monoclinic Cs2CdH2Br6 [C2/m] by r²SCAN+rVV10 => ⟨q_Bader⟩(Cs) 0.86 e, ⟨q_Bader⟩(Cd) 1.06 e, ⟨q_Bader⟩(H) 0.22 e, ⟨q_Bader⟩(Br) -0.54 e
tetragonal La2Pd4InAs3 [P-4m2] by r2SCAN => ⟨q_Bader⟩(La) 1.62 e, ⟨q_Bader⟩(Pd) -0.54 e, ⟨q_Bader⟩(In) 0.45 e, ⟨q_Bader⟩(As) -0.52 e